Simulation summary

Rb$_3$Pa$_3$HfSe$_8$ in R$\bar{3}$m was studied in r2SCAN+rVV10, where its V/N equals 31.4 Å^3/atom.
Ag$_3$Rh$_2$NpS$_6$ in C2/m was studied in r2SCAN, where its net magnetization equals 0.00 Bohr magnetons per atom.
Within r2SCAN shifted to the HSE06 gap, Mg$_2$CdIO$_6$ in R3 is found to have a long-wavelength refractive index of 2.16, a high-frequency dielectric constant ε$_∞$ of 4.68, a real part of the complex refractive index at 589 nm of 2.03, a long-wavelength refractive-index anisotropy of 0.030, an optical anisotropy Δn (589 nm) of 0.350 and an absorption threshold for vertical transitions at α = 1 μm⁻¹ of 1.50 eV.
Ca3PdPt8 in R3m was studied in r2SCAN, where its imaginary part of the interband dielectric function at 0.5 eV equals 81, its imaginary part of the interband dielectric function at 0.75 eV equals 64, its imaginary part of the interband dielectric function at 1 eV equals 51, its imaginary part of the interband dielectric function at 1.25 eV equals 37, its imaginary part of the interband dielectric function at 1.5 eV equals 32 and its imaginary part of the interband dielectric function at 2 eV equals 21.
Within r2SCAN+rVV10, C$_{19}$H$_{16}$FN$_3$O in P$\bar{1}$ is found to have a distance between the nearest carbon and hydrogen atoms of 1.08 Å, a distance between the nearest carbon and oxygen atoms of 1.24 Å, a closest N–N contact distance of 1.29 Å, a distance between the nearest carbon and fluorine atoms of 1.34 Å, a closest C–C contact distance of 1.35 Å and a distance between the nearest carbon and nitrogen atoms of 1.35 Å.
Within HSE06, Cs5Br2Cl3 in C2/m is found to have a computed band gap of 5.73 eV.
Cs2Cu3F8 in C2/m was studied in r2SCAN shifted to the HSE06 gap, where its refractive index at 589 nm for light polarized at 41° to a equals 1.46, its index of refraction at 589 nm for light polarized 26° from the c-axis equals 1.50 and its b-axis refractive index at 589 nm equals 1.52.
Within r2SCAN, CaIr2SiAs in P4/nmm is found to have a real permittivity ε′ at 633 nm of -1.1 and an absorptive part ε$_2$ of the complex permittivity for 633 nm light of 21.